Calculated properties

amorphous InGaZnO4 of low density (4.75 g/cm³), O atom (bonded to 1 In, 1 Ga and 1 Zn at 1.81 to 2.10 Å), defect-free, quenched sample 3 by r²SCAN with semicore states (remark: such values missed their lab check; a learned potential made the glass) → ¹⁷O quadrupolar coupling constant C_Q 4.39 MHz
amorphous In-Ga-Zn oxide (In:Ga:Zn = 3:1:1), O atom (bonded to 3 In and 1 Zn; 3.62 Å from the defect) at an O vacancy (charge 0; the missing O was bonded to 2 In and 2 Zn; nearest metals In at 1.8 Å, Zn at 2.0 Å, Zn at 2.1 Å, In at 2.4 Å and Zn at 3.2 Å) by LAK on r²SCAN geometries (remark: such values missed their lab check; a learned potential made the glass) → ¹⁷O quadrupolar coupling constant C_Q 1.77 MHz
amorphous InGaZnO_x (In/Ga/Zn molar ratio 1/3/6), O atom (bonded to 1 In and 2 Zn; 3.00 Å from the defect) at interstitial H (charge -1; as H on metal; nearest metals Ga at 1.6 Å, Zn at 2.1 Å, In at 2.7 Å, Zn at 3.2 Å and Ga at 3.3 Å) by LAK on r²SCAN geometries (remark: such values missed their lab check; a learned potential made the glass; usually not the lowest form at this charge; includes a lasting rearrangement of the glass) → ¹⁷O quadrupolar coupling constant C_Q 4.89 MHz
amorphous In-Ga-Zn oxide (In:Ga:Zn = 1:4:1), O atom (bonded to 3 Ga; 3.81 Å from the defect) at interstitial H (charge -1; as a hydroxyl; nearest metals Ga at 2.4 Å, Zn at 2.5 Å, Zn at 2.5 Å, Ga at 2.8 Å and In at 3.0 Å) by DFT-r2SCAN (remark: such values missed their lab check; a learned potential made the glass; it may ionize in a larger cell; metals trap two of the electrons, and in HSE06 such forms are almost never as stable as charge +1) → ¹⁷O quadrupolar coupling constant C_Q 5.52 MHz, EFG tensor asymmetry 0.07
amorphous InGaZnO_x (In/Ga/Zn molar ratio 1/2/1), O atom (bonded to 1 Ga and 2 Zn at 1.83 to 1.94 Å), defect-free, melt-quenched sample 4 by DFT-r2SCAN (remark: such values missed their lab check; a learned potential made the glass) → ¹⁷O quadrupolar coupling constant C_Q 5.01 MHz, EFG tensor asymmetry 0.68
am-Ga2O3, O atom (bonded to 2 Ga; to 4 Ga without the defect; 1.98 Å from the defect) at an O vacancy (charge +2; the missing O was bonded to 4 Ga; nearest metals Ga at 1.9 Å, Ga at 2.1 Å, Ga at 2.4 Å, Ga at 2.6 Å and Ga at 3.1 Å) by HSE06 on r²SCAN geometries (remark: such values missed their lab check; a learned potential made the glass) → ¹⁷O quadrupolar coupling constant C_Q 5.02 MHz
amorphous InGaZnO_x (In/Ga/Zn molar ratio 2/1/1), O atom (bonded to 2 In and 1 Ga; to 2 In, 1 Ga and 1 Zn without the defect; 3.66 Å from the defect) at an O vacancy (charge 0; the missing O was bonded to 1 In, 1 Ga and 1 Zn; nearest metals Zn at 1.5 Å, Ga at 1.7 Å, In at 2.1 Å, Ga at 2.9 Å and Zn at 3.5 Å) by LAK on r²SCAN geometries (remark: such values missed their lab check; a learned potential made the glass) → ¹⁷O quadrupolar coupling constant C_Q 4.37 MHz
amorphous In-Zn-O with In:Zn = 1:3, O atom (bonded to 1 In and 3 Zn; 2.64 Å from the defect) at an O vacancy holding one H (charge -1; as H on metal; the missing O was bonded to 1 In and 3 Zn; nearest metals Zn at 2.0 Å, Zn at 2.1 Å, Zn at 2.4 Å, In at 2.5 Å and Zn at 3.1 Å) by LAK on r²SCAN geometries (remark: such values missed their lab check; a learned potential made the glass; it may ionize in a larger cell; metals trap two of the electrons, and in HSE06 such forms are almost never as stable as charge +1; includes a lasting rearrangement of the glass) → ¹⁷O quadrupolar coupling constant C_Q 4.63 MHz
amorphous In-Ga-Zn oxide (In:Ga:Zn = 2:2:1), O atom (bonded to 1 Ga and 2 Zn; 3.21 Å from the defect) at interstitial H (charge -1; as H on metal; nearest metals Zn at 1.8 Å, In at 1.8 Å, Ga at 2.5 Å, Ga at 3.1 Å and In at 3.2 Å) by DFT-r2SCAN (remark: such values missed their lab check; a learned potential made the glass; usually not the lowest form at this charge) → ¹⁷O quadrupolar coupling constant C_Q 3.08 MHz, EFG tensor asymmetry 0.62
amorphous InGaZnO_x (In/Ga/Zn molar ratio 1/3/2), O atom (bonded to 1 In and 2 Ga; 1.54 Å from the defect) at interstitial H (charge +1; as a hydroxyl; nearest metals Zn at 2.5 Å, In at 2.5 Å, Ga at 2.5 Å, Zn at 2.6 Å and In at 2.7 Å) by DFT-r2SCAN (remark: such values missed their lab check; a learned potential made the glass) → ¹⁷O quadrupolar coupling constant C_Q 3.47 MHz, EFG tensor asymmetry 0.52
amorphous In-Ga-O with In:Ga = 1:2, O atom (bonded to 2 In and 1 Ga; 2.71 Å from the defect) at an O vacancy holding one H (charge +1; as H on metal; the missing O was bonded to 1 In and 2 Ga; nearest metals Ga at 1.9 Å, Ga at 2.0 Å, In at 2.3 Å, In at 3.3 Å and Ga at 3.5 Å) by LAK on r²SCAN geometries (remark: such values missed their lab check; a learned potential made the glass) → ¹⁷O quadrupolar coupling constant C_Q 3.80 MHz
amorphous InGaZnO_x (In/Ga/Zn molar ratio 1/1/4), O atom (bonded to 1 Ga and 2 Zn; 2.73 Å from the defect) at interstitial H (charge +1; as a hydroxyl; nearest metals Zn at 2.3 Å, Zn at 2.4 Å, Zn at 2.4 Å, Zn at 2.6 Å and Zn at 2.7 Å) by DFT-r2SCAN (remark: such values missed their lab check; a learned potential made the glass; includes a lasting rearrangement of the glass) → ¹⁷O quadrupolar coupling constant C_Q 4.33 MHz, EFG tensor asymmetry 0.75
amorphous InGaZnO_x (In/Ga/Zn molar ratio 4/2/3), O atom (bonded to 2 In and 1 Ga; 2.87 Å from the defect) at an O vacancy holding one H (charge +1; as H on metal; the missing O was bonded to 3 In; nearest metals In at 2.0 Å, In at 2.2 Å, In at 2.2 Å, Ga at 3.0 Å and Zn at 3.1 Å) by HSE06 on r²SCAN geometries (remark: such values missed their lab check; a learned potential made the glass) → ¹⁷O quadrupolar coupling constant C_Q 4.78 MHz
amorphous In-Ga-Zn oxide (In:Ga:Zn = 2:1:2), O atom (bonded to 3 In and 1 Zn at 1.99 to 2.25 Å), defect-free, quenched sample 1 by HSE06 on r²SCAN geometries (remark: such values missed their lab check; a learned potential made the glass) → ¹⁷O quadrupolar coupling constant C_Q 1.92 MHz
amorphous In-Zn-O with In:Zn = 1:5, O atom (bonded to 4 Zn; 2.96 Å from the defect) at an O vacancy holding one H (charge +1; as H on metal; the missing O was bonded to 4 Zn; nearest metals Zn at 2.0 Å, Zn at 2.1 Å, Zn at 2.2 Å, Zn at 2.6 Å and Zn at 3.6 Å) by HSE06 on r²SCAN geometries (remark: such values missed their lab check; a learned potential made the glass; includes a lasting rearrangement of the glass; the sign means little, as η is near 1) → ¹⁷O quadrupolar coupling constant C_Q 2.04 MHz
amorphous InGaZnO_x (In/Ga/Zn molar ratio 2/3/1), O atom (bonded to 1 In and 2 Ga; 2.86 Å from the defect) at interstitial H (charge -1; as a hydroxyl; nearest metals Ga at 2.5 Å, Ga at 2.6 Å, Ga at 2.6 Å, In at 2.9 Å and In at 2.9 Å) by LAK on r²SCAN geometries (remark: such values missed their lab check; a learned potential made the glass; it may ionize in a larger cell; metals trap two of the electrons, and in HSE06 such forms are almost never as stable as charge +1) → ¹⁷O quadrupolar coupling constant C_Q 4.20 MHz
amorphous In-Ga-Zn oxide (In:Ga:Zn = 3:1:2), O atom (bonded to 3 In and 1 Zn; 3.95 Å from the defect) at an O vacancy holding one H (charge +1; as H on metal; the missing O was bonded to 2 In, 1 Ga and 1 Zn; nearest metals In at 2.0 Å, In at 2.2 Å, Ga at 2.3 Å, Zn at 2.9 Å and Ga at 3.3 Å) by LAK on r²SCAN geometries (remark: such values missed their lab check; a learned potential made the glass) → ¹⁷O quadrupolar coupling constant C_Q 1.29 MHz
amorphous In-Ga oxide (In:Ga = 1:1), O atom (bonded to 1 In and 2 Ga at 1.82 to 2.12 Å), defect-free, quenched sample 4 by HSE06 on r²SCAN geometries (remark: such values missed their lab check; a learned potential made the glass) → ¹⁷O quadrupolar coupling constant C_Q 5.36 MHz
amorphous In-Ga-O with In:Ga = 3:1, O atom (bonded to 4 In; 3.06 Å from the defect) at interstitial H (charge -1; as H on metal; nearest metals In at 1.9 Å, In at 2.0 Å, Ga at 3.0 Å, In at 3.1 Å and In at 3.4 Å) by HSE06 on r²SCAN geometries (remark: such values missed their lab check; a learned potential made the glass; usually not the lowest form at this charge; includes a lasting rearrangement of the glass) → ¹⁷O quadrupolar coupling constant C_Q -2.49 MHz
amorphous In-Ga-Zn oxide (In:Ga:Zn = 4:1:1), O atom (neighbours Zn at 2.04 Å (which has 4 O), In at 2.09 Å (5 O), Ga at 2.11 Å (5 O), In at 2.16 Å (6 O); 2.79 Å from the defect) at interstitial H (charge -1; as H on metal; nearest metals In at 1.9 Å, In at 2.1 Å, In at 2.9 Å, In at 3.0 Å and Zn at 3.4 Å) by DFT-r2SCAN (remark: such values missed their lab check; a learned potential made the glass; usually not the lowest form at this charge) → ¹⁷O quadrupolar coupling constant C_Q -1.83 MHz, EFG tensor asymmetry 0.62
amorphous Ga-Zn-O with Ga:Zn = 1:1, O atom (bonded to 1 Ga and 3 Zn; 3.18 Å from the defect) at interstitial H (charge -1; as H on metal; nearest metals Zn at 1.6 Å, Ga at 2.2 Å, Ga at 2.4 Å, Ga at 2.9 Å and Ga at 3.0 Å) by DFT-r2SCAN (remark: such values missed their lab check; a learned potential made the glass; usually not the lowest form at this charge) → ¹⁷O quadrupolar coupling constant C_Q 2.19 MHz, EFG tensor asymmetry 0.89